DFT results

* Ca6AsP2I3 [C2/m]: PBEsol hole effective mass (harmonic mean over directions) 0.612 mₑ, arithmetic mean of the Voigt and Reuss shear moduli 22.36 GPa, E$_{Hill}$ 55.50 GPa, highest phonon frequency at q = 0 for the cell used in the calculation 272.0 cm^-1, ΔH$_{mix}$ relative to Ca$_2$PI (R$\bar{3}$m) and Ca$_2$AsI (R$\bar{3}$m) 0.491 meV/atom, Poisson's ratio ν$_H$ in the Hill approximation 0.241
* zinc-blende BAs, -1.2% equibiaxial strain in (111): PBEsol hole effective mass (harmonic mean over directions) 0.232 mₑ, E$_{strained}$ − E$_{unstrained}$ 5.094 meV/atom, average of the two in-plane principal stresses (tension taken as positive) -4.721 GPa